Computed values

HSE predicts that NiRhAl₂ in #225 has a density of states within about 0.2 eV of the Fermi level of 0.463 states/eV per atom, a mean Fermi velocity of 6.401 10⁵ m/s, an elastic constant C11 of 165.5 GPa, an elastic constant C12 of 203.0 GPa and an elastic constant C44 of 111.9 GPa.